DFT results

When hexagonal Ni2Nb in No. 194 is calculated with optB88-vdW, the computed band gap is 0.00 eV. When tetragonal Ni7Pt2Fe3 in No. 115 is calculated with PBEsol, the formation energy is -0.12 eV per atom. We ran PBEsol on Zr replacing Ti (Zr_Ti) in tetragonal Nb3Ti in No. 123 (1 in 8) and found that its substitution energy is 0.23 eV. We ran HSE03 on a (110)-cut slab of SnSe (tin monoselenide) (about 8 Å thick, with S for the outermost Se) and found that its electron affinity is 3.70 eV. We ran HSE06 on Cd replacing Al (Cd_Al) (site 2 of 4) in monoclinic Al8Mo3 in No. 12 (1 in 24) and found that its substitution energy is 1.80 eV. When the (110) surface of YPtPdIn in F-43m (11.8 Å film) is calculated with rVV10 (remark: doubtful: it includes the strain energy of another functional's geometry), the surface energy is 1.17 J/m². When orthorhombic BiIn2Se2S2 in No. 74 is calculated with r2SCAN, the volume is 27.7 Å³ per atom. We ran HSE06 on Zn replacing vanadium (Zn_V) in alpha-vanadium(V) oxide (1 in 8) and found that its computed widest gap near the Fermi level is 1.165 eV, its computed gap between filled and empty levels is 0.497 eV, its net spin moment of the cell is 3 μB and its largest spin moment on one atom is 1.514 μB. When undoped V2O5 (Pmmn) is measured, the band gap is 2.2 eV (indirect).